Computed values

Calculations on KLiAg2Cl4 (I222, No. 23) with r²SCAN+rVV10 yield a m_h* (∥ a) of 0.67 m₀, a hole effective mass along the b axis of 0.86 m₀ and a m_h* along c of 1.8 m₀. With r2SCAN, we obtain for Ag4TiS4 (I-42m, No. 121) a basal-plane hole effective mass of 0.84 m₀. With r2SCAN, we obtain for Cs3HoF6 (C2/m, No. 12) a hole effective mass at 18 degrees from the direction perpendicular to the bc plane of 4.2 m₀, a valence-band hole effective mass at an angle of 18° to c of 12 m₀ and a hole effective mass along the b axis of 14 m₀. Calculations on CuAuGa2Te4 (I-4, No. 82) with r²SCAN+rVV10 yield a basal-plane hole effective mass of 0.45 m₀ and a m_h* along c of 0.42 m₀.